DFT results

Hg2CuBS4 (I-42m, no. 121) | BSE on r2SCAN | linear dichroism of the S K edge 0.11 Mb | depth of the S K edge's first peak under the conduction band by the Bethe-Salpeter equation -0.8 eV
SiTeS (P21/c, no. 14) | BSE on r2SCAN | linear dichroism of the S K edge 0.31 Mb | depth of the S K edge's first peak under the conduction band by the Bethe-Salpeter equation 1.0 eV
Lu2SrS4 (Pnma, no. 62) | BSE on r2SCAN | linear dichroism of the S K edge 0.05 Mb | depth of the S K edge's first peak under the conduction band by the Bethe-Salpeter equation -4.3 eV
AgInSeS (I212121) | BSE on r2SCAN | linear dichroism of the S K edge 0.09 Mb | depth of the S K edge's first peak under the conduction band by the Bethe-Salpeter equation -1.0 eV
SrS3 (Aea2, no. 41) | BSE on r2SCAN | linear dichroism of the S K edge 0.18 Mb | depth of the S K edge's first peak under the conduction band by the Bethe-Salpeter equation 2.2 eV
HgSO4 (Pmn21) | BSE on r2SCAN | linear dichroism of the S K edge 0.62 Mb | depth of the S K edge's first peak under the conduction band by the Bethe-Salpeter equation -3.0 eV
DyNaS2 (R-3m, no. 166) | BSE on r2SCAN | linear dichroism of the S K edge 0.09 Mb | depth of the S K edge's first peak under the conduction band by the Bethe-Salpeter equation -3.0 eV
TlNaS3 (Cmc21, no. 36) | BSE on r2SCAN | linear dichroism of the S K edge 0.60 Mb | depth of the S K edge's first peak under the conduction band by the Bethe-Salpeter equation 1.2 eV
Bi3AsS3 (P21/m, no. 11) | BSE on r2SCAN | linear dichroism of the S K edge 0.20 Mb | depth of the S K edge's first peak under the conduction band by the Bethe-Salpeter equation -1.7 eV
In4HgP4S (R3m, no. 160) | BSE on r2SCAN | linear dichroism of the S K edge 0.07 Mb | depth of the S K edge's first peak under the conduction band by the Bethe-Salpeter equation -1.4 eV
GaCuSeS (I212121, no. 24) | BSE on r2SCAN | linear dichroism of the S K edge 0.06 Mb | depth of the S K edge's first peak under the conduction band by the Bethe-Salpeter equation -0.3 eV
K2Dy4Cu4S9 (C2/m) | BSE on r2SCAN | linear dichroism of the S K edge 0.12 Mb | depth of the S K edge's first peak under the conduction band by the Bethe-Salpeter equation -1.1 eV
Li2SiOS2 (Cmc21, no. 36) | BSE on r2SCAN | linear dichroism of the S K edge 0.25 Mb | depth of the S K edge's first peak under the conduction band by the Bethe-Salpeter equation 1.8 eV
In4Ba5Te4S7 (Imm2, no. 44) | BSE on r2SCAN | linear dichroism of the S K edge 0.26 Mb | depth of the S K edge's first peak under the conduction band by the Bethe-Salpeter equation 0.6 eV
AlPSe2S2 (P222, no. 16) | BSE on r2SCAN | linear dichroism of the S K edge 0.40 Mb | depth of the S K edge's first peak under the conduction band by the Bethe-Salpeter equation 2.0 eV
GaZnAsS (R3m, no. 160) | BSE on r2SCAN | linear dichroism of the S K edge 0.14 Mb | depth of the S K edge's first peak under the conduction band by the Bethe-Salpeter equation -0.8 eV
ordered CdSe0.5S0.5 (P3m1, no. 156) | BSE on r2SCAN | linear dichroism of the S K edge 0.05 Mb | depth of the S K edge's first peak under the conduction band by the Bethe-Salpeter equation -1.4 eV
HgAg2GeSe2S2 (C2, no. 5) | BSE on r2SCAN | linear dichroism of the S K edge 0.19 Mb | depth of the S K edge's first peak under the conduction band by the Bethe-Salpeter equation -1.0 eV
CdInAsS (R3m) | BSE on r2SCAN | linear dichroism of the S K edge 0.06 Mb | depth of the S K edge's first peak under the conduction band by the Bethe-Salpeter equation -2.1 eV
AgLa2CsS4 (Cmcm, no. 63) | BSE on r2SCAN | linear dichroism of the S K edge 0.13 Mb | depth of the S K edge's first peak under the conduction band by the Bethe-Salpeter equation -3.0 eV
In2ZnCu2S5 (Cm, no. 8) | BSE on r2SCAN | linear dichroism of the S K edge 0.40 Mb | depth of the S K edge's first peak under the conduction band by the Bethe-Salpeter equation -0.8 eV
Ga5As3S3 (Pmm2, no. 25) | BSE on r2SCAN | linear dichroism of the S K edge 0.25 Mb | depth of the S K edge's first peak under the conduction band by the Bethe-Salpeter equation -0.3 eV
In5P3S3 (Pmm2, no. 25) | BSE on r2SCAN | linear dichroism of the S K edge 0.20 Mb | depth of the S K edge's first peak under the conduction band by the Bethe-Salpeter equation -0.6 eV
Ho4MgS7 (Cm) | BSE on r2SCAN | linear dichroism of the S K edge 0.07 Mb | depth of the S K edge's first peak under the conduction band by the Bethe-Salpeter equation -7.2 eV